* GdCu₂Zn₃ (P6/mmm): r²SCAN unscreened Drude ħω_p 5.24 eV, lowest principal unscreened plasma frequency 4.69 eV, lowest plasmon energy 12.71 eV, negative of the ratio of the real to the imaginary part of the permittivity at 633 nm 0.73, solar absorptance αs (opaque) 33 %, fraction of daylight transmitted by a 10-nm-thick film 39 %
* Ti₃O (P-31c): r²SCAN unscreened Drude ħω_p 1.49 eV, lowest principal unscreened plasma frequency 1.16 eV, lowest plasmon energy 9.67 eV, solar absorptance αs (opaque) 43 %, fraction of daylight transmitted by a 10-nm-thick film 21 %, hyperbolic window width 0.00 eV